First-principles data

At the r²SCAN level, ScLuO3 (P63cm) shows an average Lu Bader charge of 2.22 e, an average Sc Bader charge of 2.06 e and an average O Bader charge of -1.43 e.
According to r²SCAN, TiAu3Zn2 (P4/mmm) has an average Ti Bader charge of 1.44 e, an average Au Bader charge of -0.87 e and an average Zn Bader charge of 0.58 e.
At the r2SCAN+rVV10 level, C10H18N4O3 (Cmcm) shows an average C Bader charge of 0.23 e, an average H Bader charge of 0.25 e, an average O Bader charge of -1.28 e and an average N Bader charge of -0.76 e.
According to r²SCAN, In3TiZr5 (P63/mcm) has an average Zr Bader charge of 0.81 e, an average Ti Bader charge of 0.47 e and an average In Bader charge of -1.51 e.
According to r²SCAN, Sn2Ir2Ca2B (C2/m) has an average Ca Bader charge of 1.44 e, an average Ir Bader charge of -1.50 e, an average Sn Bader charge of -0.08 e and an average B Bader charge of 0.28 e.
According to r2SCAN+rVV10, Sc4SnSbTe2 (P2/m) has an average Sc Bader charge of 1.55 e, an average Sn Bader charge of -1.77 e, an average Sb Bader charge of -1.69 e and an average Te Bader charge of -1.38 e.
At the r²SCAN level, Ag6GaAl (P4/mmm) shows an average Ag Bader charge of -0.21 e, an average Ga Bader charge of 0.25 e and an average Al Bader charge of 1.02 e.
According to r²SCAN, IrRhSr2O6 (C2/m) has an average Sr Bader charge of 1.60 e, an average Rh Bader charge of 1.47 e, an average Ir Bader charge of 1.78 e and an average O Bader charge of -1.08 e.
According to r²SCAN, Hg4SrF12 (Im-3) has an average Sr Bader charge of 1.76 e, an average Hg Bader charge of 1.51 e and an average F Bader charge of -0.65 e.
According to r²SCAN, Sr2Mg3Cu2 (C2/m) has an average Sr Bader charge of 1.21 e, an average Mg Bader charge of 0.86 e and an average Cu Bader charge of -2.50 e.
According to r²SCAN, MgRh2Al (Fm-3m) has an average Mg Bader charge of 1.60 e, an average Rh Bader charge of -1.74 e and an average Al Bader charge of 1.87 e.
According to r²SCAN, ZrPb3F10 (Cmcm) has an average Pb Bader charge of 1.65 e, an average Zr Bader charge of 2.88 e and an average F Bader charge of -0.78 e.
According to r²SCAN, Mg6ZrSn (Amm2) has an average Mg Bader charge of 0.92 e, an average Zr Bader charge of -2.16 e and an average Sn Bader charge of -2.71 e.
At the r2SCAN+U level, post-perovskite CoNaF3 shows an average Na Bader charge of 0.91 e, an average Co Bader charge of 1.53 e and an average F Bader charge of -0.81 e.
According to r²SCAN, CaRh3C (Pm-3m) has an average Ca Bader charge of 1.32 e, an average Rh Bader charge of -0.17 e and an average C Bader charge of -0.82 e.
According to r²SCAN, La4NS3 (Cmmm) has an average La Bader charge of 1.61 e, an average N Bader charge of -1.89 e and an average S Bader charge of -1.51 e.